First-principles data

Task: estimate the HSE06 result for a neutral antimony vacancy defect (VSb) (site 2 of 2) in CsRbLi₄Sb₂ [No. 25] (32-atom cell) (remark: doubtful).
Answer: net spin moment of the cell 1 μB